compound & space group & case & method & remark & result \\
\hline
rhombohedral perovskite AlLaO$_{3}$ & - & H$_{i}$-V$_{La}$, minimum-energy configuration at every charge state & HSE06 & rough, as the host's stress is far from linear; not checked against measurements & relaxation volume (charge -2, Fermi level at the valence band top) 0.6 Å³; relaxation volume (charge -2, Fermi level at the conduction band bottom) 3.6 Å³; slope of the formation energy with tensile biaxial strain in the (001) plane (charge -2, Fermi level at the valence band top) 69 meV/%; slope of the formation energy with tensile strain under uniaxial stress along [100] (charge -2, Fermi level at the valence band top, minimum over orientations) -55 meV/%; slope of the formation energy with tensile strain under uniaxial stress along [100] (charge -2, Fermi level at the valence band top, maximum over orientations) 51 meV/% \\
OH on Si-terminated tetragonal MoSi$_{2}$(112) with 7.3 preadsorbed O atoms per nm² & - & supercell area of 1.24 nm² & RPBE//rev-vdW-DF2 & the same calculation in rev-vdW-DF2 missed its lab check on clean surfaces; the surface itself rearranges; the layer rearranges into a lower form than its reference; the layer has a lower arrangement that the search missed; may include a further rebuilding of the surface & formation energy (against H2O(g) and H2(g)) -1.23 eV; change in adsorption energy from the clean surface (positive if weaker) -0.14 eV \\
missing O atom near the interface of amorphous HfO$_{2}$ with amorphous InGa$_{3}$Zn$_{2}$O$_{8}$ & - & 2.5 Å into the amorphous InGa3Zn2O8 from interface 1, total charge 0, reaction: the O vacancy + H2 → 2 H on its cations & r²SCAN+rVV10 & one path at one site in one model; not checked against measurements & energy of the initial state relative to the neutral site alone and H2 in the gas 0.28 eV; energy of the transition state relative to the neutral site alone and H2 in the gas 1.73 eV; energy of the final state relative to the neutral site alone and H2 in the gas 0.35 eV \\
InGaZnO$_{4}$ in a low-density amorphous state at 5.24 g/cm³ & - & In atom (bonded to 5 O; 3.51 Å from the defect) at interstitial H (charge -1; as H on metal; nearest metals Zn at 1.7 Å, Zn at 1.8 Å, Ga at 3.3 Å, In at 3.5 Å and In at 3.6 Å) & r2SCAN & such values missed their lab check, which had only other elements; a learned potential made the glass; usually not the lowest form at this charge; includes a lasting rearrangement of the glass & quadrupole coupling C_Q of ¹¹⁵In -197 MHz; field-gradient asymmetry η 0.21 \\
non-crystalline In–Ga–Zn oxide with [In]:[Ga]:[Zn] = 10:1:1 & - & Zn atom (bonded to 5 O; 3.06 Å from the defect) at interstitial H (charge -1; as H on metal; nearest metals In at 2.0 Å, In at 2.0 Å, In at 2.5 Å, In at 3.0 Å and Zn at 3.1 Å) & HSE06 on r²SCAN geometries & such values missed their lab check; a learned potential made the glass; usually not the lowest form at this charge & quadrupole coupling C_Q of ⁶⁷Zn 22.4 MHz \\
amorphous ternary oxide containing indium and gallium in a mole ratio of 3 to 1 & - & Ga atom (neighbours O at 1.87, 1.89 and 1.89 Å; H at 1.53 Å; nearest metal In at 3.00 Å; 1.53 Å from the defect) at interstitial H (charge -1; as H on metal; nearest metals Ga at 1.5 Å, In at 2.3 Å, In at 2.5 Å, In at 3.3 Å and Ga at 3.4 Å) & r2SCAN & not checked against measurements; a learned potential made the glass; usually not the lowest form at this charge; includes a lasting rearrangement of the glass; without the cell's charged background, about 0.2 eV higher per unit of positive charge; with the core hole its sign may differ & initial-state Ga 1s binding-energy shift (relative to its element's mean in the defect-free film) -0.15 eV; initial-state Ga 1s binding-energy shift (relative to the same atom without the defect) 0.06 eV \\
gas-phase ion-pair formation e⁻ + TaCl(OMe) → TaCl⁻ + OCH3⁺ (rearranged) + e⁻ & - & - & CCSD(T)//ωB97X-D3(BJ) & not checked against measurements; a ground state's spin is unsure & thermochemical threshold energy at 0 K 11.45 eV \\
anatase TiO$_{2}$ supercell of 8 formula units with 1 Ti replaced by Ca and 2 H added interstitially & - & relaxed to zero stress, lowest-energy configuration sampled & LDA & the same calculation in r2SCAN+rVV10 missed its lab check; these methods wrongly put other TiO2 phases below rutile & energy relative to the rutile phase -18.8 meV per formula unit \\
SiH$_{3}$Cl* on NiSi(010) (Ni/Si termination, cell with b < a < c) & - & - & rev-vdW-DF2 & this method missed its lab check on binding energies; some starts fell apart, so it may be short-lived & harmonic free energy of adsorption at 10 Pa (200 °C) 0.26 eV; harmonic free energy of adsorption at 10 Pa (300 °C) 0.51 eV; harmonic free energy of adsorption at 10 Pa (400 °C) 0.75 eV \\
beta-Ga$_{2}$O$_{3}$ & C2/m & V$_{O}$-N$_{O}$, charge 0, spin 1/2, on the O site with 3 Ga at a mean 1.91 Å and the O site with 4 Ga at a mean 2.01 Å, about Cs symmetry, nucleus: Ga with 3 O at 1.85 to 1.88 Å, with the most spin & HSE06 & this charge is never the stable one & quadrupole coupling eQVzz/h of ⁶⁹Ga 16.4 MHz; field-gradient asymmetry η 0.56; net spin on the atom (in its Voronoi cell) 0.491 electrons; net s spin on the atom (in its PAW sphere) 0.134 electrons; net p spin on the atom (in its PAW sphere) 0.126 electrons; net d spin on the atom (in its PAW sphere) 0.006 electrons \\
the reaction 1/4 [CuCl]4(g) + 1/2 N2H4(g) → Cu(s) + 1/2 NHNH(g) + HCl(g) & - & - & RPBE//rev-vdW-DF2 & this method missed its lab check, putting depositions too far uphill & electronic reaction energy 0.69 eV; reaction free energy with each gas at 1 bar (200 °C) 0.13 eV; reaction free energy with each gas at 1 bar (300 °C) 0.05 eV; reaction free energy with each gas at 1 bar (400 °C) -0.04 eV \\
bare TiN(100) surface & - & Mo(C6H6)2 adsorbed, surface cell area 1.16 nm² & RPBE//r²SCAN+rVV10 & not checked against measurements; a structure isn't fully relaxed & molecular adsorption energy (negative if bound) 0.46 eV \\
Ir & Fm-3m & free-standing (110) slab, 1.09 nm thick,, 8-atomic-layer slab, ordered Cl adsorption on the top side at a coverage of 9.5 × 10¹⁴ atoms/cm², conduction along [001] at 300 K & PBEsol on rescaled r²SCAN geometries & not checked against measurements; functionals differ widely on its moments; the adsorbed atoms are so close that they probably repel and overlap; for the clean film: a lower magnetic state may have been missed & ratio to the clean film's ballistic conductance (along the same crystal direction) 0.796 \\
non-crystalline In–Ga–Zn oxide with [In]:[Ga]:[Zn] = 1:4:1 & - & O atom (bonded to 2 Ga and 1 Zn; 2.88 Å from the defect) at an O vacancy holding one H (charge -1; as H on metal; the missing O was bonded to 3 Ga; nearest metals Ga at 1.8 Å, Ga at 2.0 Å, Ga at 2.3 Å, In at 2.8 Å and Ga at 2.9 Å) & r2SCAN & not checked against measurements; a learned potential made the glass; metals trap two of the electrons, and in HSE06 such forms are almost never as stable as charge +1; includes a lasting rearrangement of the glass; without the cell's charged background, about 0.2 eV higher per unit of positive charge; with the core hole its sign may differ & initial-state O 1s binding-energy shift (relative to its element's mean in the defect-free film) -0.64 eV; initial-state O 1s binding-energy shift (relative to the same atom without the defect) -0.01 eV \\
Cl-passivated 2×1 Si(100) surface with each dimer atom capped by a single Cl & - & one impact of a neutral 25 eV Ar atom, incident along the normal, aimed at a point 0.1 Å from the middle of the widest gap between the top atoms, on a line that passes 1.90 Å from Si 1.2 Å below the top and 0.15 Å from Si 2.5 Å below the top, slab at 0 K, depths below the host's highest atom, negative above it & r²SCAN molecular dynamics & one trajectory, not a mean & gain in potential energy (at 556 fs) 11.21 eV \\
gaseous MoCpH2⁺ & - & triplet, rearranged, cation of: (cyclopentadienyl)dihydridomolybdenum & ωB97X-D3(BJ) & - & Hirshfeld charge on the Mo atom 0.67 e; Hirshfeld spin population on the Mo atom 1.83 \\
the gas-phase reaction Al(CH3CH(CH2)CH3)2Cl → Al(CH3CH(CH2)CH3)Cl + CH3CH(CH2)CH3 & - & - & RPBE//PBE0-D3(BJ) & not checked against measurements & reaction enthalpy at 298 K 269.2 kJ/mol \\
gaseous AlH2(NCO) & - & name: dihydrido(isocyanato)aluminium & B2GP-PLYP-D3(BJ)//ωB97X-D3(BJ) & not checked against measurements & vertical ionization energy 10.95 eV; adiabatic ionization energy 10.68 eV; vertical electron affinity 0.16 eV; adiabatic electron affinity 0.64 eV; anion vertical detachment energy 1.53 eV \\
Mo(NH)(OH)* dissociation to Mo(NH)* + OH* on β-Mo$_{2}$N(001) (Mo/N termination) & - & - & RPBE//rev-vdW-DF2 & the program warned about an electronic state & activation barrier from the adsorbed reactant 1.52 eV \\
gaseous Mg(OH)(OiPr) & - & name: hydroxo(isopropoxo)magnesium & ωB97M-V without VV10//ωB97X-D3(BJ) & - & dipole moment 0.35 D \\
a-Si$_{3}$N$_{4}$ with 4.3 NH$_{2}$/nm² and 4.3 NH/nm² & - & MoO2Cl2 adsorbed on a full inhibitor layer of hexafluoroacetylacetone (enol) (bound by Hhfac + NH2* → C5HO2F6* + NH3; 1.7 per nm²), less one molecule per cell,, surface cell area 1.16 nm² & HSE06-D3(BJ)//r²SCAN+rVV10 & not checked against measurements; one patch of a glass that a learned potential made; the slab has a lower form & molecular adsorption energy (negative if bound) -1.37 eV \\
TiSi$_{2}$ & Fddd & C54-type structure, setting with b < a < c, [101] tensile loading, remaining stresses relaxed to zero & r2SCAN & - & transverse strain (perpendicular to the load and to [010], at 15% tensile strain) -4.6 %; transverse strain (perpendicular to the load and to [010], at 15.7% tensile strain) -4.7 %; transverse strain (perpendicular to the load and to [010], at 16.2% tensile strain) -4.9 %; transverse strain (perpendicular to the load and to [010], at 16.9% tensile strain) -5.1 %; transverse strain (perpendicular to the load and to [010], at 17.5% tensile strain) -5.3 % \\
peracetic acid (PAA) oxidation of the Si–Si bond of the Si model cluster SiH$_{2}$(OH)–Si(SiH$_{3}$)$_{3}$ in aqueous solution & - & stepwise oxidation mechanism, 3 additional explicit waters, etchant concentration 1 mol/L & r²SCAN-D4/SMD//B3LYP-D4 & this method missed its lab check & Gibbs energy barrier at 25 °C (largest rise from the reactants or any minimum reached first) 53.6 kJ/mol; log10 of the Eyring rate per bond in s⁻¹ (25 °C, 1 mol/L of etchant) 3.4 \\
In/F co-doped SrTiO$_{3}$ perovskite (1 In replacing Ti and 1 F replacing O per 8 f.u.) & - & most stable configuration found, fully relaxed, P1 symmetry, pseudocubic a ≤ b ≤ c, clamped single-domain values at 0 K & LDA & the same calculation in r2SCAN+rVV10 missed its lab check; the cell is polar, so this may be a frozen ferroelectric's response; omits the quantum motion that keeps real SrTiO3 non-polar & mean static permittivity 122; static permittivity along a 119; static permittivity along b 155; static permittivity along c 91.3 \\